First-principles data

Calculations on tetragonal ordered KLiSe0.25S0.25Te0.5 (space group I4mm) with WC (remark: doubtful) yield a direction-averaged hole mass m_h (harmonic mean) of 0.892 m_e.

With DFT-PBEsol, we obtain for Be2Zn3S4Se (space group I-4m2) a direction-averaged hole mass m_h (harmonic mean) of 0.412 m_e, a Voigt–Reuss–Hill shear modulus of 42.38 GPa, a VRH Young's modulus of 108.5 GPa, an elastic stiffness coefficient c11 of 146.1 GPa and an elastic stiffness coefficient c12 of 34.33 GPa.

With rev-vdW-DF2, we obtain for monoclinic K5H3F2 (space group C2/m) (remark: doubtful) a direction-averaged hole mass m_h (harmonic mean) of 1.797 m_e.

With BEEF-vdW, we obtain for triclinic Cd2HgS2Se (space group P1) a direction-averaged hole mass m_h (harmonic mean) of 0.849 m_e and an energy of mixing ΔE_mix (reference states: Hg3S2Se and Cd3S2Se, both in space group C2) of 15.93 meV/atom.